Calculated properties

solid Os(C11H17)(C7H5F6) (C11H17 has SMILES CCc1c(C)c(C)[c-](C)c1C, C7H5F6 has SMILES C=C(C=C([CH2-])C(F)(F)F)C(F)(F)F), molecular crystal, space group P21, 2 formula units per primitive cell, hypothetical, built from the Ru analogue's crystal structure with Ru swapped out by rev-vdW-DF2 -> mean Os–C bond distance 2.206 Å, shortest intermolecular d(C···H) 2.64 Å, closest approach of hydrogen atoms in different molecules 2.30 Å, closest approach of carbon atoms in different molecules 3.50 Å
Ga-Zn-O in the amorphous phase (Ga:Zn at. ratio 5:1), O atom (bonded to 2 Ga and 1 Zn; 3.98 Å from the defect) at interstitial H (charge -1; as H on metal; nearest metals Zn at 1.7 Å, Ga at 1.7 Å, Zn at 2.5 Å, Ga at 2.9 Å and Ga at 3.1 Å) by LAK on r2SCAN geometries (remark: such values missed their lab check; a learned potential made the glass; usually not the lowest form at this charge) -> ¹⁷O NMR quadrupolar coupling parameter C_Q 5.76 MHz
Ga-Zn-O in the amorphous phase (Ga:Zn at. ratio 1:5), O atom (bonded to 4 Zn; 2.80 Å from the defect) at interstitial H (charge +1; as a hydroxyl; nearest metals Zn at 2.4 Å, Zn at 2.4 Å, Zn at 2.5 Å, Zn at 2.6 Å and Zn at 2.8 Å) by LAK on r2SCAN geometries (remark: such values missed their lab check; a learned potential made the glass; includes a lasting rearrangement of the glass) -> ¹⁷O NMR quadrupolar coupling parameter C_Q 2.09 MHz
a-InGaZnO4 model prepared by cooling at 3 K/ps, O atom (neighbours Zn at 1.85 Å (which has 3 O), In at 2.10 Å (4 O), Ga at 2.14 Å (5 O), In at 2.19 Å (6 O); 2.54 Å from the defect) at an O vacancy with one H 2.8 Å away (charge 0; as H on metal; the missing O was bonded to 1 Ga and 3 Zn; the metals nearest to the vacant site are Zn at 1.9 Å, In at 2.2 Å, Zn at 2.6 Å, Zn at 2.7 Å and Zn at 3.1 Å) by LAK on r2SCAN geometries (remark: a learned potential made the glass; it may ionize in a larger cell; this form is never the stable one in HSE06) -> s-like net spin within the atom's PAW radius 0.005 electrons, α minus β p-electron population in the atom's PAW sphere 0.045 electrons
amorphous indium gallium zinc oxide with an atomic ratio of In:Ga:Zn = 2:1:3, In atom (bonded to 5 O; 2.70 Å from the defect) at interstitial H (charge -1; as a hydroxyl; nearest metals Zn at 2.1 Å, Zn at 2.3 Å, Zn at 2.4 Å, In at 2.5 Å and In at 2.7 Å) by DFT (r2SCAN) (remark: not checked against measurements; a learned potential made the glass; the structure isn't a minimum in HSE06; metals trap two of the electrons, and in HSE06 such forms are almost never as stable as charge +1; includes a lasting rearrangement of the glass; without the cell's charged background, about 0.2 eV higher per unit of positive charge; with the core hole its sign may differ) -> initial-state In 1s core-level binding energy shift relative to the In average in the defect-free film -0.04 eV, In 1s binding energy shift without final-state effects, relative to the same atom in the absence of the defect -0.14 eV
restructured clean monoclinic ZrO2(001) slab, recoil ejection of Zr from the surface, Zr recoil perpendicular to and away from the surface, site 0.92 Å below the outermost atom, 5 Zr–O surface bonds, cell area 1.07 nm², 0 K by DFT (r2SCAN) (remark: not checked against measurements; the free atom's calculated spin isn't the real one's) -> energy to remove a neutral Zr atom to infinity without relaxation 22.19 eV
gaseous SiBrI2, name: bromodiiodosilyl radical by binary-encounter-Bethe (BEB) theory on G0W0 levels//ωB97X-D3(BJ) (remark: not checked against measurements) -> total electron ionization cross section at 10 eV 0.235 Å², total electron ionization cross section at 12 eV 1.90 Å², total electron ionization cross section at 15 eV 5.50 Å², total electron ionization cross section at 20 eV 10.4 Å², total electron ionization cross section at 30 eV 15.8 Å², total electron ionization cross section at 50 eV 18.7 Å²
C vacancy with added 4 H near the interface of SiO2 on the polar faces of 4H-SiC, d = 3.8 Å into 4H-SiC, interface 1: SiO2/Si-face 4H-SiC(0001) by DFT (r2SCAN) (remark: one site in one model; this method missed its lab check) -> Si-H bond distance, charge state 0 1.449 Å, ν̃_harm(Si-H), charge state 0 2464 1/cm, Si-H stretching-mode wavenumber including anharmonicity, charge state 0 2414 1/cm, harmonic ω(Si-D) at charge state 0 1773 1/cm, Si-D stretch frequency including anharmonicity, defect charge 0 1747 1/cm
beta-Ga2O3 (space group No. 12), nearest-neighbor H_i–Zn_Ga pair, charge +1, spin 1/2, on the Ga site with 4 O at a mean 1.84 Å, about C1 symmetry, nucleus: Ga with 4 O at 1.81 to 1.86 Å, 3.3 Å from the atom with the most spin by DD-PBE0 on HSE06 geometries (remark: the isotropic part lacks core polarization) -> isotropic hf interaction constant a of ⁶⁹Ga -26.0 MHz, b(⁶⁹Ga) (axial hf term, A∥ = a + 2b) 0.47 MHz
amorphous indium gallium zinc oxide with an atomic ratio of In:Ga:Zn = 3:1:2, O atom (bonded to 1 In, 1 Ga and 2 Zn; 3.54 Å from the defect) at an O vacancy (charge 0; the missing O was bonded to 3 In and 1 Ga; nearest metals In at 1.5 Å, Ga at 1.8 Å, In at 2.3 Å, In at 2.4 Å and Zn at 3.0 Å) by HSE06 on r2SCAN geometries (remark: such values missed their lab check; a learned potential made the glass; it may ionize in a larger cell) -> ¹⁷O NMR quadrupolar coupling parameter C_Q -2.19 MHz
Ge on Ga's site with added H near the interface of Si3N4 on the polar faces of GaN, 3.2 Å into the GaN from its (0001) gallium-face interface with Si3N4 (interface 1) by DFT (r2SCAN) (remark: one site in one model; the passivant doesn't stay bonded at the defect; not checked against measurements) -> E_pass (vs. H2 molecules, E_F at GaN midgap, exothermic if negative) 0.88 eV
rutile TiO2 (space group P42/mnm), Tc on Ti's site, net spin 0 μB at charge +3 and 1 μB at charge +2 by HISS (remark: depends on the cell's size; this method missed its lab check) -> ε(3+/2+) − E_v 1.11 eV, E_c − ε(3+/2+) 3.05 eV
c-Si, nearest-neighbor S_Si–Pt_Si pair, spin state with total moment 1 μB for defect charge +1 and 2 μB for defect charge 0 by hybrid DFT (HSE06) (remark: the spin is unsure) -> generalized coordinate change ΔQ, charge states +1/0 1.50 amu^½ Å, max. atomic displacement, +1/0 0.10 Å
otherwise clean GaSb(110), reaction C(CH3)3* → H* + CH2C(CH3)2(g) (β-hydride elimination; the group's β H atom goes to a surface Sb atom that is bonded to its site) at two bonded surface atoms (Ga-C(CH3)3 and bare Sb), 1.58 nm² cell by rev-vdW-DF2//r2SCAN+rVV10 (remark: not checked against measurements; a lower path may exist) -> energy barrier from a local minimum to a saddle point, largest along the path 1.91 eV, barrier for the back reaction of the adsorbed products 0.57 eV
gas-phase abstraction process Al(CH3CH(CH3)O)(CH3)2 + O → Al(CH3C(CH3)O)(CH3)2 + OH by r2SCAN-D4//ωB97X-D3(BJ) (remark: the same calculation in ωB97M-V missed its lab check on activation energies; the saddle lies below the separated products) -> enthalpic barrier at 298 K from infinitely separated reactants along the triplet reaction path -188.7 kJ mol⁻¹
NH2-covered Al-terminated Ni2Al3(10-11), periodic surface cell of 1.21 square nanometres by rev-vdW-DF2 -> work function at a coverage of 8.3 per nm² 2.42 eV, Δq_Bader per adsorbate (mean, negative for electron gain) at 8.3 nm⁻² -0.88 e, work function at a coverage of 9.9 per nm² 2.63 eV, Δq_Bader per adsorbate (mean, negative for electron gain) at 9.9 nm⁻² -0.86 e